{"compound": "ordered Mg0.75Cd0.25Te", "space_group": "P-43m", "system": "Ru_Cd center, chemically ordered alloy, elemental reservoirs (Δμi = 0 for all species)", "method": "HSE06 hybrid DFT", "remark": "a hybrid suits this metal reservoir poorly; not checked against measurements", "formation energy with Fermi level in mid gap [eV]": 2.56, "most stable charge with Fermi level in mid gap [e]": 0.00, "formation energy with Fermi level at valence band top (charge +2) [eV]": 1.72, "formation energy with Fermi level at valence band top (charge +1) [eV]": 1.97, "formation energy with Fermi level at valence band top (charge 0) [eV]": 2.56, "formation energy with Fermi level at valence band top (charge -1) [eV]": 4.30}
{"compound": "RuSi", "space_group": "Pm-3m", "system": "Ge migration by the vacancy mechanism, on Si's site, paired with a vacancy of Si", "method": "r2SCAN meta-GGA", "remark": "not checked against measurements; activation energies built on it missed their lab check", "migration barrier (in all three dimensions) [eV]": 1.91, "top of the highest hop in which the guest moves (above the lowest guest-vacancy pair) [eV]": 1.84}
{"compound": "Mo(CO)6 adsorbate on a fluorinated wurtzite-type ZnO(10-10) slab, 11.9 F atoms/nm²", "system": "molecular adsorption, coverage 0.75 nm⁻²", "method": "r2SCAN+rVV10", "remark": "the surface is metastable, as it has a lower form", "deformation energy of the surface [eV]": 0.08, "deformation energy of the adsorbate [eV]": 0.02, "interaction energy of the deformed adsorbate and surface [eV]": -0.85, "nonlocal dispersion term of the adsorption energy [eV]": -0.49}
{"compound": "GaN", "space_group": "P63mc", "system": "Co on Ga's site at the threading mixed (a+c) dislocation, b = (1/3)⟨11-23⟩, u = [0001], gliding on (1-100), lowest-energy core of those found, linear defect density 1/(10.4 Å)", "method": "r2SCAN meta-GGA", "remark": "not checked against measurements; an electronic state is unsure", "transition level above the bulk valence band (+1/0, at the core) [eV]": 0.56, "transition level above the bulk valence band (0/-1, at the core) [eV]": 1.64, "transition level above the bulk valence band (+1/0, in the bulk) [eV]": 0.14, "transition level above the bulk valence band (0/-1, in the bulk) [eV]": 1.27}
{"compound": "extra Ta atom in FSG dielectric (SiOF) (7% F)", "system": "Fermi level in the centre of the gap", "method": "HSE06 on r2SCAN geometries", "remark": "not checked against measurements; the glass is a bond-switching model; no lower charge was tried", "most stable charge state [e]": 1}
{"compound": "Mo", "space_group": "Im-3m", "system": "Cl on Mo's site, 108-site supercell", "method": "r2SCAN meta-GGA", "middle principal value of the elastic dipole tensor [eV]": 1.8, "highest principal value of the elastic dipole tensor [eV]": 1.8}
{"compound": "an extra He atom in amorphous TiN", "system": "mean over cells, without zero-point energy", "method": "r2SCAN meta-GGA", "remark": "not checked against measurements; a learned potential made the glass", "solution energy at the most stable site (per atom, from He gas) [eV]": 0.89}
{"compound": "Si(100)-(2×1), with one H on each dimer atom", "system": "etch step (*Si)Si(OH)3 + H2O(g) + H2O(g) → *SiH + H2O(g) + Si(OH)4(g) (H2O breaking the last Si-Si back bond, with a second H2O as the proton's relay; once the site has reacted with 2 H2O), 1.18 nm² cell", "method": "r2SCAN+rVV10", "remark": "this method missed its lab check on barriers; a higher saddle may lie on the way; the saddle may be that of another motion", "activation barrier (from the adsorbed state) [eV]": 1.13, "transition-state energy (relative to the separated reactants) [eV]": 0.11, "reverse barrier (from the adsorbed products) [eV]": 1.98}
{"compound": "bare Pd(111) surface", "system": "surface Pd atom (bonded to 2 H and 9 Pd, and to Si of the adsorbate; 0.2 Å above the adsorbate-free surface's top heavy atom) beside reacted SiH4 (split into SiH (on Pd) and 3 × H (on Pd)), coverage 0.95 × 10¹⁴ cm⁻²", "method": "r2SCAN on r2SCAN+rVV10 geometries", "remark": "other products may be lower", "Bader charge of Pd (ground state) [e]": -0.20, "Bader charge of Pd (with the core hole, counting its charge) [e]": 0.07}
{"compound": "β-Si3N4", "space_group": "P63/m", "system": "C on N's site next to interstitial H, on the N site with 3 Si neighbours at a mean 1.74 Å, net spin 1 μB at charge -1 and 0 μB at charge -2, in a metastable form at charge -1", "method": "HSE06 hybrid DFT", "remark": "one charge is never the lowest (negative U); the pair isn't bound at some charges; such energies were too low in their lab check", "vertical photoionization energy (electron release from charge -2) [eV]": 4.02, "vertical emission energy if radiative (hole capture at charge -2) [eV]": 1.75}
{"compound": "low-density a-SiO2", "system": "reaction Si-O + H2 → Si-H + H-O of one molecule with one Si-O bond, one bond selected for low ETS, r = 1.62 Å, CN(attacked Si) = 4 O, CN(leaving O) = 2 Si, θ(Si–O–Si) = 129°", "method": "transition-state theory on r2SCAN+rVV10", "remark": "not checked against measurements; the glass is a bond-switching model; may be several orders of magnitude too high; no tunnelling or back reaction", "log10 of the rate constant in s⁻¹ (once the molecule is beside the bond, 25 °C)": -27.5, "log10 of the rate per bond in s⁻¹ (in equilibrium with the gas at 1 bar, 25 °C)": -29.2}
{"compound": "clean, distorted cubic TaN(100) surface", "system": "O atom (bonded to C, and to Ta of the surface) of intact adsorbed acetone, coverage 0.65 × 10¹⁴ cm⁻²", "method": "PBEsol ΔSCF on r2SCAN+rVV10 geometries", "remark": "not checked against measurements; the thin slab distorts; the surface is metastable, as it has a lower form; the slab is probably too thin, so it may be 0.4 eV off", "core-level O 1s binding-energy shift (relative to O bonded to C in gaseous acetone, after adding the adsorbate-free surface's work function) [eV]": -3.63}